DFT results

- TiTa2Mo6 (space group P-31m), Mn substituting for Mo, 1 in 18: DFT (r2SCAN) lattice parameter a 7.690 Å, unit cell dimension c 2.802 Å, mean dopant-site bond length (CN = 8) 2.708 Å, change in average atomic volume -1.037 %
- cubic Al2Zr3O (space group P4132), N_O, substituted fraction x = 1/4: DFT (r2SCAN) density of states within about 0.4 eV of the Fermi energy 0.553 states/eV per atom
- CaGa2Al (space group Pnma), neutral Ga interstitial, 32-atom cell, from the pure elements: hybrid DFT (HSE06) (remark: doubtful: it includes the strain energy of another functional's geometry) E_form 0.9 eV
- ordered InP0.75Sb0.25, (11-20)-oriented film, thickness ≈ 11 Å, indexed as {110} in the underlying cubic cell, As substituted for the outermost Sb: DFT-PBEsol mean nearest-neighbour distance 2.563 Å, thickness d from the bottommost to the topmost atom 9.379 Å, distance from a substituted site to the nearest host atom in the film 2.603 Å
- tetragonal Cu2AgNi (space group I4/mmm), (100)-oriented surface, 7.5 Å slab: HISS (remark: doubtful: it includes the strain energy of another functional's geometry) specific surface energy 1.3 J/m²
- tetragonal SnAlAu2Ba (space group P4/nmm): r2SCAN+D3(BJ)-ATM density of states within about 0.4 eV of the Fermi energy 0.439 states/eV per atom
- AuPtCa4, (101)-oriented film, thickness ≈ 12 Å, indexed as {111} in the underlying cubic cell, Mg substituted for the outermost Ca: hybrid DFT (HSE06) density of states within about 0.2 eV of the Fermi energy 0.306 states/eV per atom
- orthorhombic Cu2SrO3 (space group Pmmn): SevenNet-0 (machine-learned potential) V/N 14 Å³/atom
- tetragonal PtCuCaGe2 (space group I-4m2), (100)-oriented surface, 8.4 Å slab: OFR2 electron work function 3.9 eV
- Sr2PrSbO6 (space group P21/c): SevenNet-l3i5 (machine-learned potential) E_form -2.6 eV per atom
- triclinic GaS2 (space group P-1), two-dimensional crystal, thickness of 3 layers: r2SCAN+D3(BJ) electron effective mass 0.36 m0
- Fe4Pt3Pd2 (space group C2/m): r2SCAN+rVV10 net magnetic moment μ 1.6 μB/atom
- orthorhombic Al6Rh2CoRu3 (space group Cmmm), neutral V_Ru (site 1 of 2), 36-atom supercell: hybrid DFT (HSE06) density of states within about 0.4 eV of the Fermi energy 0.237 states/eV per atom
- MnFeAl2 (space group Cmcm): DFT-PBEsol E_form -0.3 eV per atom
- Heusler AlCo2Zr: SevenNet-l3i5 (machine-learned potential) V/N 14 Å³/atom
- trigonal ordered In0.5Ga0.5Te (space group P3m1), two-dimensional crystal, 1 ML: HSEsol (remark: doubtful: this k-mesh is coarse for a metal) ionization potential (IP) 5.8 eV